First-principles data

## bare Cu(111), reaction [C2H5O]* + Hf(MeCp)2Me(OMe) → Me* + [C2H5O]Hf(MeCp)2(OMe) (Hf(MeCp)2Me(OMe) = methoxo(methyl)bis(methylcyclopentadienyl)hafnium) at a full inhibitor layer of ethanol (bound by EtOH → C2H5O* + ½ H2; 4.7 per nm²), 1.48 nm² cell
optB88-vdW//r2SCAN+rVV10 results
remark: not checked against measurements; the separated products may be too high
reaction energy (from the separated reactants to the separated products): -0.25 eV

## reaction SiN(CH3)2* → N(CH3)2* + Si* on Si-terminated tetragonal MoSi2(112)
optB88-vdW//rev-vdW-DF2 results
remark: the same calculation in rev-vdW-DF2 missed its lab check; no saddle, as the path falls straight to the products; the top lies below the separated reactants or products
energy of the proposed path's top above the adsorbed reactant: -0.09 eV

## 2H-WSe₂ (space group P6₃/mmc), v_{W}–v_{Se} center, 2H stacking, cell parameters taken from experiment, defect charge 0
r²SCAN results
Bader charge of Se (one atom 0.2 Å from the defect's centre): -0.43 e
Bader charge of W (mean over 2 atoms 2.3 Å from the defect's centre): 1.02 e
Bader charge of Se (mean over 2 atoms 3.2 Å from the defect's centre): -0.49 e
Bader charge of Se (mean over 2 atoms 3.3 Å from the defect's centre): -0.50 e
Bader charge of W (one atom 3.6 Å from the defect's centre): 1.17 e
Bader charge of Se (mean over 4 atoms 3.6 Å from the defect's centre): -0.56 e

## a-SiO₂ with OH coverage of 4.1 nm⁻², C atom (in a molecule with no bond to the surface; bonded to 3 H and C) of intact adsorbed Si(nPr)Cl3, coverage 0.69 × 10¹⁴ cm⁻²
r2SCAN+rVV10 results
remark: one small patch, and a learned potential made the glass; the surface is metastable, as it has a lower form
bond length C-H: 1.09 Å
bond length C-C: 1.52 Å
height above the adsorbate-free surface's top heavy atom: -1.8 Å